First-principles data

At the DFT-r2SCAN level, a Hf substitutional on Y (14-fold site) in MgY₄Rh₅ [#123] (1 in every 16 substituted) shows a substitution energy E_sub of -0.30 eV.
At the DFT-PBEsol level, the BiVO₄ (100) surface [#5] (12.6-Å-thick slab) shows an E_vac − E_CBM of 5.16 eV.
At the DFT-r2SCAN level, W substituting for Ta in Ta3Mn [Pm-3n] (1 in 24) shows a mean density of states in a window of roughly ±0.4 eV centred on EF of 0.962 states/eV per atom.
According to r²SCAN+rVV10, Ga substituting for Mg in Mg6TiO8 [Fm-3m] (1 in 24) has a substitution energy E_sub of 3.97 eV.